3R-MoS2 (R3m), sheet, 1 layer by non-SCC DFTB+LJ (tight binding) => electron effective mass m* 0.61 mₑ
Zn3CdO4 (P-43m) by AM05 => electron effective mass m* 0.10 mₑ
BaSrHf2O6 (Cmmm) by DFT (LDA) => electron effective mass m* 0.48 mₑ
LiAlO2 (P41212) by DFT-r2SCAN => electron effective mass m* 0.49 mₑ
Hf3S5Se (Cm), freestanding sheet, 2 ML by vdW-DF-cx (remark: doubtful) => electron effective mass m* 0.41 mₑ
In2SeS (P-3m1), freestanding sheet, 3 ML by DFT (LDA) => electron effective mass m* 0.15 mₑ
HfSnS4 (Imma) by GLLB-SC => electron effective mass m* 0.24 mₑ
Na2Li2SeS3 (P3m1) by PBE+D3(BJ) => electron effective mass m* 0.43 mₑ
SnGeSe2 (Pmc2_1), freestanding sheet, 3 ML by rev-vdW-DF2 => electron effective mass m* 0.36 mₑ
MgSn2Zn3S3Se3 (P31m) by DFT-PBE (remark: doubtful) => electron effective mass m* 0.49 mₑ
Sb4Se3Te3 (Pm), freestanding sheet, 1L by DFT-PBE => electron effective mass m* 0.11 mₑ
SiGeCOS (Cc) by LAK (remark: doubtful) => electron effective mass m* 0.62 mₑ
Cu3AgCl4 (P-43m) by DFT (LDA) (remark: doubtful: the gap is so narrow that the bands may be inverted) => electron effective mass m* 0.15 mₑ
K4Zn3CdO6 (P1) by PBE+D3(BJ) => electron effective mass m* 0.24 mₑ
In2GaAl2P5 (Cm) by DFT-PBE => electron effective mass m* 0.12 mₑ
Ba2TiSnO6 (Fm-3m) by DFT-r2SCAN (remark: doubtful: the result may have an error that comes from the set-up or the analysis) => electron effective mass m* 0.81 mₑ
Rb2Pb2Cl3IBr2 (Pmm2) by DFT-r2SCAN => electron effective mass m* 0.25 mₑ
WMoSeTe3 (P2_1/m) by rev-vdW-DF2 (remark: doubtful) => electron effective mass m* 0.53 mₑ
ZnCdV2O7 (C2) by DFT-PBEsol => electron effective mass m* 1.87 mₑ
Cs3KCl4 (Pm-3m) by DFT-PBE => electron effective mass m* 0.45 mₑ
K4SnSiO6 (P2_1/m) by DFT (LDA) => electron effective mass m* 0.45 mₑ
ZnCdHfGeO6 (R3) by DFT (LDA) => electron effective mass m* 0.28 mₑ
BiScSb2Se2Te4 (Pm) by TASK => electron effective mass m* 0.47 mₑ
SnPtS3Se (Pm), sheet, 1 layer by PBE+D3(BJ) => electron effective mass m* 0.48 mₑ
InAl4Sb5 (Imm2) by vdW-DF-cx => electron effective mass m* 0.06 mₑ
PbCdSSe (R3m) by DFT-PBEsol => electron effective mass m* 0.21 mₑ
Mg4AsBr3Cl2 (P-62m) by DFT-PBEsol => electron effective mass m* 0.26 mₑ
Si3Ge3N8 (C2) by WC => electron effective mass m* 0.37 mₑ
Sn3S5Se (R3) by DFT-PBE => electron effective mass m* 0.37 mₑ
Mg2CdZn3S3Se3 (P31m) by PBE+D3(BJ)+U => electron effective mass m* 0.18 mₑ
Cd4S2TeSe (Pm) by DFT-PBEsol => electron effective mass m* 0.07 mₑ
Sn6SiGeO16 (Immm) by DFT-PBEsol => electron effective mass m* 0.20 mₑ